First-principles data

r2SCAN+rVV10 gives N in place of O at the 180° domain wall on (100) in polar orthorhombic (Pca21) HfO2 (with the tetragonal pattern kept and the polar layers in register, charge -1, defect at (0.25, 0.75, 0.25) of the non-polar parent's cell, 3-fold O site, one defect per 51 Å² of wall) a shortest bond of N (at its best place at the wall) of 2.02 Å, a Bader charge of N (at its best place at the wall) of -1.74 e, a shortest bond of N (in its preferred domain) of 2.00 Å and a Bader charge of N (in its preferred domain) of -1.70 e.
r2SCAN+rVV10 gives the N-on-O substitutional defect at the 180° ferroelectric domain wall parallel to (112̄0) in R3c LiNbO₃ (for the Y wall, with a charge--1 defect at (0.25, 0.625, 0.875) in rhombohedral coordinates of the non-polar parent and a wall defect density of 1 per 82 Å²) a shortest bond of N (at its best place at the wall) of 1.87 Å, a Bader charge of N (at its best place at the wall) of -1.41 e, a shortest bond of N (in its preferred domain) of 1.85 Å and a Bader charge of N (in its preferred domain) of -1.47 e.
r2SCAN+rVV10 predicts that Ta in place of Hf paired with N in place of O at the 180° domain wall on (010) in polar orthorhombic (Pca21) HfO2 (Pbca-type DW (tetragonal-mode reversal, no polar-layer shift), charge state 0, complex at (0, 0, 0) and (0.25, -0.25, 0.25) of the nonpolar parent, 3-coordinate O site, 53 Å² of DW per complex) has a shortest bond of N (in its preferred domain) of 1.91 Å and a Bader charge of N (in its preferred domain) of -1.61 e.